Calculated properties

CHC on O-precovered Ir(211) (5.5 O/nm²), surface cell area 1.09 nm² by rev-vdW-DF2 → shortest bond from adsorbate C to surface Ir 2.02 Å, C-C bond length within the adsorbate 1.44 Å, C-H bond length within the adsorbate 1.10 Å